Calculated properties

At the DFT (PBEsol) level, the Ti impurity in a Σ13 [001](510) symmetric tilt boundary of BCC Mo (GB solute coverage = 1.32 atoms nm⁻²) (remark: the same calculation in r2SCAN missed its lab check) shows an impurity segregation energy at its preferred segregation site, relative to its preferred site in bulk molybdenum (negative if bound) of -0.06 eV.